First-principles data

[r2SCAN+rVV10 with HSE06 band edges] As2Se3 (arsenic triselenide) (#12), As-site vanadium, Wyckoff position 4i, 6-fold coordinated by Se, average bond length 2.68 Å (remark: less sure for a partly filled d or f shell; a charge may not be stable; this method missed its lab check): acceptor ionization energy (0/-) = 0.80 eV, (0/-) charge transition level below the CBM = 0.26 eV, (-/2-) charge transition level above the VBM = 1.01 eV, (-/2-) charge transition level below the CBM = 0.05 eV, (2-/3-) charge transition level above the VBM = 1.02 eV, (2-/3-) charge transition level below the CBM = 0.04 eV
[transition-state theory on r2SCAN+rVV10] isolated Sb(ads) at step B (triangular microfacet) of Ir(111) (remark: this method missed its lab check on barriers; the program warned about an electronic state): jump rate per path over the step edge to the lower terrace at 25 °C = 82 s⁻¹, jump rate per path over the step edge to the lower terrace at 100 °C = 10000 s⁻¹, jump rate per path over the step edge to the lower terrace at 250 °C = 2.5e+06 s⁻¹, jump rate per path over the step edge to the lower terrace at 400 °C = 5.3e+07 s⁻¹
[LAK on r2SCAN geometries] a-In–Ga–Zn–O with cation ratio In:Ga:Zn = 1:3:6, Zn atom (bonded to 4 O; 3.08 Å from the defect) at interstitial H (charge -1; as H on metal; nearest metals Zn at 1.7 Å, Ga at 1.7 Å, Zn at 2.5 Å, Zn at 2.9 Å and Zn at 3.1 Å) (remark: such values missed their lab check; a learned potential made the glass; usually not the lowest form at this charge): ⁶⁷Zn C_Q = -7.2 MHz
[optB88-vdW//rev-vdW-DF2] reaction Ti(N(CH3)2)2Cl2* → Ti(N(CH3)2)2Cl* + Cl* on Al-terminated γ-TiAl(110) precovered with 3.7 N(CH3)2 per nm², cell cross-section 1.37 nm^2 (remark: the same calculation in rev-vdW-DF2 missed its lab check on clean surfaces' barriers; the program warned about an electronic state; the layer rearranges into a higher form than its reference, and a lower one may exist; it binds differently on the clean surface): change in apparent activation energy relative to the clean surface, both measured from the gas phase = 2.39 eV
[hybrid DFT (HSE06)] Si (silicon), Au–Li defect pair (Au_Si–Li_i), charge -1, spin 1/2, about C1 symmetry, nucleus: Li with 1 Au at 2.44 Å and 9 Si at 2.47 to 2.78 Å, part of the defect, 2.71 Å from the atom with the most spin: ⁷Li Fermi contact coupling A_iso = -1.23 MHz, dipolar HFCC A_dip of ⁷Li (A∥ = A_iso + 2A_dip) = 0.54 MHz, ⁷Li quadrupolar coupling constant C_Q = 0.14 MHz, spin-up minus spin-down electron count in the atom's Voronoi cell = 0.016 electrons, site-projected net spin of p character (PAW sphere) = 0.001 electrons
[PBEsol on HSE06 geometries] GaN (gallium nitride), B–Fe defect pair (B_Ga–Fe_Ga), charge +1, spin 3, about C1 symmetry, nucleus: Ga with 4 N at 1.95 to 1.96 Å, 3.23 Å from the atom with the most spin (remark: a state with opposed spins is lower; not HSE06's ground state): ⁶⁹Ga quadrupole coupling constant = -2.68 MHz, spin-up minus spin-down electron count in the atom's Voronoi cell = 0.015 electrons
[G0W0@ωB97X-D3(BJ)//ωB97X-D3(BJ)] gaseous CHFI2, name: fluorodiiodomethane (remark: not checked against measurements): vertical ionization energy from occupied level 9 (counted from the HOMO, degenerate levels as one) = 20.8 eV, vertical ionization energy from occupied level 10 (counted from the HOMO, degenerate levels as one) = 22.0 eV, vertical ionization energy from occupied level 11 (counted from the HOMO, degenerate levels as one) = 24.4 eV, vertical ionization energy from occupied level 12 (counted from the HOMO, degenerate levels as one) = 38.5 eV
[optB86b-vdW on r2SCAN geometries] Ti3SiC2 (P63/mmc), interstitial Ir (remark: not checked against measurements): heat of solution of Ir from bulk iridium = 0.40 eV
[BEEF-vdW on rescaled rev-vdW-DF2 geometries] H in place of one Ru atom 4.2 Å below the Ru/Si-terminated CsCl-type RuSi(110) surface, H sits at the side of the vacancy, whose formation is included (remark: the same calculation in rev-vdW-DF2 missed its lab check on pure metals): substitution energy of H for Ru, H from gaseous ½ H2, Ru returned to solid Ru = 3.13 eV
[HSE06//r2SCAN+rVV10] pristine p(2×2)-reconstructed Si0.5Ge0.5(100) slab with tilted dimers after HF adsorption at 6.5 per nm², 1.23 nm^2 surface supercell (remark: a rebuilt layer, which a real surface needn't reach; one random arrangement of the alloy; r2SCAN+rVV10 missed its lab check on level shifts): highest occupied state of the slab's upper half relative to the vacuum level = -6.22 eV, LUMO energy of the top half of the slab with respect to the vacuum level = -4.21 eV
[DFT (r2SCAN)] amorphous ternary oxide containing gallium and zinc in a mole ratio of 1 to 5, Ga atom (bonded to 4 O; 3.21 Å from the defect) at an O vacancy holding one H (charge +1; as H on metal; the missing O was bonded to 1 Ga and 3 Zn; nearest metals Ga at 1.8 Å, Zn at 2.1 Å, Zn at 2.6 Å, Zn at 2.8 Å and Ga at 3.2 Å) (remark: not checked against measurements; a learned potential made the glass; without the cell's charged background, about 0.2 eV higher per unit of positive charge; with the core hole its sign may differ): initial-state chemical shift of the Ga 1s binding energy from its mean in the defect-free film = -0.08 eV, initial-state ΔBE(Ga 1s) vs. the same atom without the defect = -0.08 eV
[optB86b-vdW on r2SCAN geometries] NiSi2 (nickel disilicide) (#225), Ni-site Re (Re_Ni) (remark: not checked against measurements): heat of solution of rhenium (references: bulk Re and bulk Ni) = 0.74 eV
[LAK on r2SCAN geometries] a-In–Ga–Zn–O with cation ratio In:Ga:Zn = 2:1:3, O atom (bonded to 2 In and 2 Zn; 3.63 Å from the defect) at interstitial H (charge +1; as a hydroxyl; nearest metals In at 2.6 Å, Ga at 2.6 Å, In at 2.7 Å, In at 3.1 Å and In at 3.2 Å) (remark: such values missed their lab check; a learned potential made the glass; includes a lasting rearrangement of the glass; the sign means little, as η is near 1): ¹⁷O quadrupolar coupling constant C_Q = 1.70 MHz
[r2SCAN molecular dynamics] single-layer MoS2 nanosheet, one impact of a neutral 25 eV Xe atom, incident along the normal, aimed at a point 0.1 Å from the highest Mo atom, on a line that passes 1.77 Å from S at the top and 1.80 Å from S at the top, slab at 0 K (remark: one trajectory, not a mean): largest depth attained by Xe along the inward normal from the uppermost host atom (negative above it) = -0.32 Å, smallest projectile–Mo internuclear distance during the collision = 2.23 Å, smallest projectile–S internuclear distance during the collision = 2.35 Å, energy of the most energetic S recoil in the target = 1.50 eV, energy of the most energetic Mo recoil in the target = 2.82 eV
[DD-r2SCAN] zircon (ZrSiO4), Si vacancy (V_Si), total magnetic moment 1 μB for q = -3 and 0 μB for q = -4 (remark: one charge is never the lowest (negative U); such values missed their lab check): relaxation energy in charge state -3, from the equilibrium geometry of charge state -4 = 1.71 eV, Huang–Rhys S of the final charge state -3 after a vertical transition at the geometry of charge state -4 = 44, effective mode energy in charge state -3, one-dimensional -3/-4 configuration coordinate = 34 meV, relaxation energy in charge state -4, from the equilibrium geometry of charge state -3 = 1.78 eV, Huang–Rhys S of the final charge state -4 after a vertical transition at the geometry of charge state -3 = 44, effective mode energy in charge state -4, one-dimensional -3/-4 configuration coordinate = 36 meV
[r2SCAN+rVV10] tantalum and nitrogen co-doped monoclinic Hf0.5Zr0.5O2 (P21/c) with cation-site and anion-site dopant fractions of 12.5% and 6.25% respectively, fully relaxed, single Hf14Zr14Ta4O60N4 SQS: crystallographic density = 8.328 g/cm³, effective polar phonon frequency = 350 cm-1
[DFT (r2SCAN)] W (tungsten) (#223), migration of the Si interstitial (remark: not checked against measurements): highest saddle-point energy along the Si diffusion path relative to bulk Si = 5.53 eV
[ωB97M-V/SMD//B3LYP-D4] aqueous cleavage of the Si-B bond of SiH2(OH)-BH3⁻ (a cluster model of boron-doped silicon) by water (helped by H3PO4), explicit solvation by 3 extra waters, 1 molar etchant, direct channel, not via an adduct (remark: this method missed its lab check): relative Gibbs energy of the pre-reactive complex (25 °C, separated reactants as zero) = 14.7 kJ/mol, Gibbs energy at 25 °C of the hydrogen-transfer transition state TS1 with respect to the infinitely separated reactants = 79.8 kJ/mol, Gibbs energy of the uncleaved intermediate referenced to infinitely separated reactants at 25 °C = 15.6 kJ/mol, Gibbs energy of TS II relative to the separated reactants, Si–O bond formation and Si–B bond cleavage, 25 °C = 24.4 kJ/mol, G_rel of the product complex (25 °C, reference: infinitely separated reactants) = -66.2 kJ/mol
[rev-vdW-DF2] reaction Mo((CH3)3CN)2Cl2* → Mo(CH3C(CH2)(CH3)N)((CH3)3CN)Cl2* + H* on Mo(110) precovered with 11.4 H per nm², cell cross-section 1.75 nm^2 (remark: this method missed its lab check on clean surfaces' barriers): barrier height from the adsorbed reactant to the transition state = 0.75 eV, E_TS relative to the gas-phase reactant = -3.48 eV, change in apparent activation energy relative to the clean surface, both measured from the gas phase = 1.35 eV
[ωB97M-V/C-PCM//B3LYP-D4] the aqueous cleavage of the W-N bond of WO2(OH)-NHWO2OH (a cluster model of the oxidised surface of a nitride of W) by HCl, 3 further explicit waters, etchant at 1 mol/L, its parts already together, a path on which the metal first binds the new group (remark: this method missed its lab check; the change with temperature is unreliable; the metal has fewer neighbors than in many solids, so may react far more easily than its film; the metal may hold too few waters; ωB97M-V's barriers on metals are below measured ones; forms with a further bridge, which can be much lower, were left out): decadic logarithm of the Eyring–Polanyi rate per bond in s⁻¹ at 80 °C with the pre-formed etchant complex at 1 mol dm⁻³ = 6.7
[PBE0-D3(BJ)/SMD//B3LYP-D4] the aqueous cleavage of the Ga-O bond of [Ga(OH)3-OSi(OH)3]⁻ (a cluster model of a silicate of Ga) by OH⁻, 3 further explicit waters, etchant at 1 mol/L, hydrolysis (remark: this method missed its lab check; continuum solvation is poor at so high a charge; the metal has fewer neighbors than in many solids, so may react far more easily than its film; the metal may hold too few waters; ωB97M-V's barriers on metals are below measured ones; forms with a further bridge, which can be much lower, were left out): ΔG‡(25 °C, largest rise from reactants or any earlier minimum) = 36.7 kJ/mol, common logarithm of the transition-state theory (TST) rate per bond per second in 1 molar etchant at 25 °C = 6.4
[hybrid DFT (HSE06)] c-boron nitride, C–O defect pair (C_B–O_N), charge +1, spin 1/2, about C3v symmetry, nucleus: B with 4 N at 1.54 to 1.58 Å, 2.33 Å from the atom with the most spin, mean of 3 alike: nuclear quadrupole coupling constant of ¹¹B = 0.53 MHz, quadrupolar asymmetry parameter η_Q = 0.40, spin-up minus spin-down electron count in the atom's Voronoi cell = 0.025 electrons, integrated s spin density inside the atomic PAW sphere = 0.005 electrons, site-projected net spin of p character (PAW sphere) = 0.012 electrons
[r2SCAN+rVV10] bare MgO(100), etch step SOCl2(g) → Cl (on 1 Mg) + SOCl (on 2 Mg and 1 O), with the surface's Mg-O parted (SOCl2 breaking its S-Cl bond), 1.41 nm² cell: chlorine–sulfur separation in the transition state for the bond that breaks = 2.58 Å
[rev-vdW-DF2] reaction Ru(acac)2(CO)2* + O* → Ru(acac)(CO)2* + CH3C(O)2CHC(CH3)O* on Ru(10-15) precovered with 5.9 O per nm², 1.69 nm² cell, acac: acetylacetonate (remark: this method missed its lab check on clean surfaces' barriers; the layer rearranges into a higher form than its reference, and a lower one may exist; the barrier may be too high, as the path starts above the reactants' lowest state; the saddle has no imaginary mode on a rigid slab; the search may have missed a lower arrangement of the layer; DFT didn't follow the whole path): E_a relative to separately adsorbed reactants = 2.26 eV